DFT results

| Crystal | Symmetry | Case | Theory | Remark | Result | experiment |
|---|---|---|---|---|---|---|
| Al2AgTi | P4/mmm, No. 123 | at 6 GPa | DFT (PBE) | - | volume 15 Å3/atom | - |
| KInSn | F-43m | - | PBE+D3(BJ) | - | lowest zone-centre optic mode frequency (negative when imaginary) 115.8 cm⁻¹ | - |
| K4Sb3 | Cmcm, No. 63 | - | DFT (PBEsol) | - | heat of formation -0.5 eV atom⁻¹ | - |
| NiIrSi | F-43m, No. 216 | - | DFT-LDA | - | volume 14 Å3/atom | - |
| MoPt2-type Ni2V | - | - | DFT (PBEsol) | - | D(E) averaged from about 0.2 eV below to about 0.2 eV above E_F 0.855 states/eV per atom; mean magnitude of the group velocity on the Fermi surface 3.494 10⁵ m/s | - |
| lead hafnium oxide (PbHfO3) | P4mm, No. 99 | - | MS2 | - | conduction-band effective mass 0.30 m₀ | - |
| β-trigermanium tetranitride | P6_3/m, No. 176 | - | r2SCAN meta-GGA | - | volume 12 Å3/atom | - |
| Cd3Zn2S4Se | R3m | - | DFT (PBE) | - | heat of formation -0.7 eV atom⁻¹ | - |
| Sn3Ge3N8 | Pm, No. 6 | - | PET-MAD-S 1.6 (machine-learned potential) | - | bulk modulus 110 GPa | - |
| Al4PSb2As | Pm | - | PBEsol+D3(BJ) | - | reciprocal of the direction-averaged inverse hole effective mass 0.319 m₀ | - |
| PtSeS | P-3m1, No. 164 | - | DFT-LDA | doubtful | D(E) averaged from about 0.2 eV below to about 0.2 eV above E_F 0.199 states/eV per atom | - |
| elemental selenium (Se) | P3_121, No. 152 | - | DFT (PBE) | doubtful: it relaxed to a cell whose proportions differ from the given one's by over 8% | bulk modulus 10 GPa | bulk modulus = 9.1 GPa (hexagonal, 298 K) |